Crystal; Space group; Theory; Result
Pb₂LaSbO₆; No. 148; DFT (r2SCAN); "electric field gradient Vzz at Pb -14.4 ×10²¹ V/m²; (Vxx − Vyy)/Vzz at the Pb site 0.00; electric field gradient Vzz at La 18.7 ×10²¹ V/m²; (Vxx − Vyy)/Vzz at the La site 0.00; magnitude of e²qQ/h at the La site 93.0 MHz; max. NQR freq. (La) 19.9 MHz"
FrVP2S7; C2; r²SCAN+rVV10; "NN P–S separation 2.01 Å; NN V–S separation 2.42 Å; NN Fr–S separation 3.58 Å"
Mn₃Pd₂Au₆; No. 12; DFT (r2SCAN); net magnetic moment μ 1.2 μB/atom
CaRh₃P₂; No. 12; DFT (r2SCAN); ρλ along the worst axis 105 ×10⁻¹⁶ Ω m²